Computed values

At the HSE03 level, an ultrathin sheet of W2S3Se (remark: doubtful) shows an electron affinity of 3.8 eV.
According to revPBE, orthorhombic Zn3Cd2Se4Te (Imm2) has an electron effective mass of 0.07 m_e.
At the revTPSS level, Sc2LuAlO6 (P-6m2) shows a theoretical band gap of 3.7 eV.
According to PBE, monoclinic Zr2Hf3N5 (C2/m) has a shortest distance from Hf to its first shell of neighbours of 2.244 Å and a longest distance from Hf to its first shell of neighbours of 2.281 Å.
According to PBEsol, rhombohedral Nb2LiNaO6 (R3) (+1% (11-20) biaxial strain) has a theoretical smallest direct gap of 3.117 eV.
At the PBEsol level, rhombohedral Al2S3 (R-3c) (+3% (0001) biaxial strain) shows an energy relative to the unstrained cell of 19.16 meV/atom and a mean in-plane stress, positive in tension of 5.854 GPa.
According to PBE+U, triclinic Co3Zr2Li5O10 (P1) has a formation energy of -2.4 eV/atom.
At the HSE06@PBE level, trigonal YLaO3 (P3m1) shows a theoretical smallest direct gap of 6.373 eV.